At the GGA-PBEsol level, Ag<sub>6</sub>Ca<sub>2</sub>B (Fm-3m) shows a ΔE<sub>f</sub> of 0.0 eV/atom. At the vdW-DF-cx level, IrSCl (P63mc) shows a ΔE<sub>f</sub> of -0.5 eV/atom. According to r²SCAN, GeSiO4 (I-4) (temperature: 300) has a r2SCAN Boltzmann-transport lattice thermal conductivity κ<sub>l</sub> along the best-conducting direction at room temperature of 13.38 W m⁻¹ K⁻¹, a lattice contribution to the thermal conductivity at room temperature (directional average, single isotope per element, r2SCAN + BTE) of 12.01 W m⁻¹ K⁻¹, a 4ph scattering rate Γ<sub>4ph</sub> normalised by the total rate for heat-carrying modes at room temperature (BTE with r2SCAN force constants) of 39.7 %, a r2SCAN BTE mean free path Λ<sub>50</sub> at 50% thermal conductivity accumulation at room temperature of 20.5 nm, a r2SCAN-BTE κ<sub>l</sub> ∥ a at room temperature of 13.38 W m⁻¹ K⁻¹ and a b-axis lattice thermal conductivity at room temperature from the Boltzmann transport equation with r2SCAN of 13.38 W m⁻¹ K⁻¹. According to r²SCAN, CrInS<sub>3</sub> (R3c) has a density of 4.48 g cm⁻³, a decomposition energy (negative if stable) of 57 meV per atom and a crystal binding energy relative to isolated atoms of 3.79 eV/atom. According to r2SCAN+U, VSrF<sub>5</sub> (P2<sub>1</sub>/c) (remark: the magnetic order is undecided) has a maximum magnetic moment on an individual atom of 1.51 μ_B, a spontaneous magnetization of 0.00 T and a min(E<sub>non</sub>-FM) − E<sub>FM</sub> of -1 meV per magnetic atom. According to r²SCAN, ordered PaGe<sub>0.5</sub>Si<sub>2.5</sub> (P4/mmm) has a cell volume per atom of 18 Å3/atom. At the r2SCANh level, Ti<sub>4</sub>Hg<sub>3</sub>SrO<sub>12</sub> (R3) shows a net spin moment of 0.0 μ_B/atom. At the r²SCAN level, CuRbTe<sub>2</sub>Se<sub>2</sub> (P2<sub>1</sub>2<sub>1</sub>2<sub>1</sub>) shows a bulk modulus B of 15 GPa.